Calculated properties

r2SCAN run on CsCa(NO2)3 (R3) finished: upper limit of the phonon spectrum = 1384 cm⁻¹, frequency of the uppermost LO branch as q → 0 = 1384 cm⁻¹, phonon band center = 439 cm⁻¹, Debye temp. (from avg. phonon frequency) = 841 K, largest phonon band gap = 478 cm⁻¹, vibrational energy at 0 K = 81.6 meV/atom
r2SCAN+rVV10 run on AlCdSbS (#160) finished: upper limit of the phonon spectrum = 447 cm⁻¹, frequency of the uppermost LO branch as q → 0 = 447 cm⁻¹, phonon band center = 189 cm⁻¹, Debye temp. (from avg. phonon frequency) = 363 K, largest phonon band gap = 69 cm⁻¹, vibrational energy at 0 K = 35.2 meV/atom
r2SCAN+rVV10 run on LuK₃Sb₂ (#72) finished: upper limit of the phonon spectrum = 167 cm⁻¹, frequency of the uppermost LO branch as q → 0 = 166 cm⁻¹, phonon band center = 94 cm⁻¹, Debye temp. (from avg. phonon frequency) = 181 K, largest phonon band gap = 0 cm⁻¹, vibrational energy at 0 K = 17.5 meV/atom
r2SCAN+U run on WFe₂Ba₃O₉ (#164) finished: upper limit of the phonon spectrum = 798 cm⁻¹, phonon band center = 304 cm⁻¹, Debye temp. (from avg. phonon frequency) = 584 K, largest phonon band gap = 97 cm⁻¹, vibrational energy at 0 K = 56.6 meV/atom, cv at 298 K = 0.358 J g⁻¹ K⁻¹
r2SCAN run on TlSe-type KInS2 (I4/mcm) finished: upper limit of the phonon spectrum = 341 cm⁻¹, phonon band center = 169 cm⁻¹, Debye temp. (from avg. phonon frequency) = 324 K, largest phonon band gap = 55 cm⁻¹, vibrational energy at 0 K = 31.4 meV/atom, cv at 298 K = 0.427 J g⁻¹ K⁻¹
r2SCAN+rVV10 run on SrSe2F10 (C2/c) finished: upper limit of the phonon spectrum = 670 cm⁻¹, frequency of the uppermost LO branch as q → 0 = 670 cm⁻¹, phonon band center = 282 cm⁻¹, Debye temp. (from avg. phonon frequency) = 541 K, largest phonon band gap = 13 cm⁻¹, vibrational energy at 0 K = 52.4 meV/atom
r2SCAN run on Na₂SO₃ (#147) finished: upper limit of the phonon spectrum = 1040 cm⁻¹, frequency of the uppermost LO branch as q → 0 = 1040 cm⁻¹, phonon band center = 360 cm⁻¹, Debye temp. (from avg. phonon frequency) = 691 K, largest phonon band gap = 302 cm⁻¹, vibrational energy at 0 K = 67.0 meV/atom
r2SCAN run on MnPd3O8 (R-3m) finished: upper limit of the phonon spectrum = 633 cm⁻¹, frequency of the uppermost LO branch as q → 0 = 625 cm⁻¹, phonon band center = 423 cm⁻¹, Debye temp. (from avg. phonon frequency) = 811 K, largest phonon band gap = 24 cm⁻¹, vibrational energy at 0 K = 78.6 meV/atom
r2SCAN run on RuBiSe (#14) finished: upper limit of the phonon spectrum = 287 cm⁻¹, frequency of the uppermost LO branch as q → 0 = 287 cm⁻¹, phonon band center = 164 cm⁻¹, Debye temp. (from avg. phonon frequency) = 314 K, largest phonon band gap = 7 cm⁻¹, vibrational energy at 0 K = 30.5 meV/atom
r2SCAN+rVV10 run on AlSr₃P₃ (#62) finished: upper limit of the phonon spectrum = 400 cm⁻¹, frequency of the uppermost LO branch as q → 0 = 400 cm⁻¹, phonon band center = 189 cm⁻¹, Debye temp. (from avg. phonon frequency) = 362 K, largest phonon band gap = 0 cm⁻¹, vibrational energy at 0 K = 35.1 meV/atom
r2SCAN run on B1 AgCl finished: upper limit of the phonon spectrum = 196 cm⁻¹, frequency of the uppermost LO branch as q → 0 = 179 cm⁻¹, phonon band center = 99 cm⁻¹, Debye temp. (from avg. phonon frequency) = 189 K, largest phonon band gap = 0 cm⁻¹, vibrational energy at 0 K = 18.3 meV/atom [measured: zone-centre LO phonon = 196 cm⁻¹ (NaCl type), Debye temperature = 180 K (calorimetric, Debye fit near T = 0.3 theta)]
r2SCAN run on Nb₂TaO₆ (#136) (remark: has imaginary modes; may be too low, without LO-TO splitting) finished: upper limit of the phonon spectrum = 841 cm⁻¹
r2SCAN run on Ca2AgCuF8 (P-1) finished: upper limit of the phonon spectrum = 539 cm⁻¹, frequency of the uppermost LO branch as q → 0 = 539 cm⁻¹, phonon band center = 252 cm⁻¹, Debye temp. (from avg. phonon frequency) = 483 K, largest phonon band gap = 0 cm⁻¹, vibrational energy at 0 K = 46.9 meV/atom
r2SCAN+rVV10 run on BiSbTe3 (P2/m) finished: upper limit of the phonon spectrum = 162 cm⁻¹, phonon band center = 84 cm⁻¹, Debye temp. (from avg. phonon frequency) = 162 K, largest phonon band gap = 0 cm⁻¹, vibrational energy at 0 K = 15.7 meV/atom, cv at 298 K = 0.172 J g⁻¹ K⁻¹
r2SCAN run on Cs2IrF6 (P-3m1) finished: upper limit of the phonon spectrum = 592 cm⁻¹, phonon band center = 216 cm⁻¹, Debye temp. (from avg. phonon frequency) = 414 K, largest phonon band gap = 130 cm⁻¹, vibrational energy at 0 K = 40.1 meV/atom, cv at 298 K = 0.346 J g⁻¹ K⁻¹
r2SCAN+rVV10 run on Sn5Se4S (C2/m) (remark: may be too low, without LO-TO splitting) finished: upper limit of the phonon spectrum = 195 cm⁻¹
r2SCAN+rVV10 run on AlBa₂SbSe₅ (#36) finished: upper limit of the phonon spectrum = 393 cm⁻¹, frequency of the uppermost LO branch as q → 0 = 393 cm⁻¹, phonon band center = 132 cm⁻¹, Debye temp. (from avg. phonon frequency) = 253 K, largest phonon band gap = 49 cm⁻¹, vibrational energy at 0 K = 24.5 meV/atom
r2SCAN run on AuSbO₄ (#9) finished: upper limit of the phonon spectrum = 849 cm⁻¹, frequency of the uppermost LO branch as q → 0 = 849 cm⁻¹, phonon band center = 365 cm⁻¹, Debye temp. (from avg. phonon frequency) = 700 K, largest phonon band gap = 44 cm⁻¹, vibrational energy at 0 K = 67.9 meV/atom
r2SCAN run on Bi₄Ni₄Ti₃ (#121) finished: upper limit of the phonon spectrum = 272 cm⁻¹, frequency of the uppermost LO branch as q → 0 = 272 cm⁻¹, phonon band center = 170 cm⁻¹, Debye temp. (from avg. phonon frequency) = 326 K, largest phonon band gap = 38 cm⁻¹, vibrational energy at 0 K = 31.6 meV/atom
r2SCAN run on DyH₃ (#165) (remark: has imaginary modes; may be too low, without LO-TO splitting) finished: upper limit of the phonon spectrum = 1434 cm⁻¹
r2SCAN run on Sr3GaRhO6 (R-3c) finished: upper limit of the phonon spectrum = 640 cm⁻¹, frequency of the uppermost LO branch as q → 0 = 640 cm⁻¹, phonon band center = 299 cm⁻¹, Debye temp. (from avg. phonon frequency) = 573 K, largest phonon band gap = 0 cm⁻¹, vibrational energy at 0 K = 55.6 meV/atom
r2SCAN run on chopinite Mg₃P₂O₈ finished: upper limit of the phonon spectrum = 1187 cm⁻¹, frequency of the uppermost LO branch as q → 0 = 1187 cm⁻¹, phonon band center = 499 cm⁻¹, Debye temp. (from avg. phonon frequency) = 958 K, largest phonon band gap = 226 cm⁻¹, vibrational energy at 0 K = 92.9 meV/atom
r2SCAN+rVV10 run on AgAlTeS (Cc) finished: upper limit of the phonon spectrum = 466 cm⁻¹, frequency of the uppermost LO branch as q → 0 = 466 cm⁻¹, phonon band center = 185 cm⁻¹, Debye temp. (from avg. phonon frequency) = 356 K, largest phonon band gap = 44 cm⁻¹, vibrational energy at 0 K = 34.5 meV/atom
r2SCAN+U run on Cr₂P₃O₁₂ (#167) (remark: may be too low, without LO-TO splitting) finished: upper limit of the phonon spectrum = 1062 cm⁻¹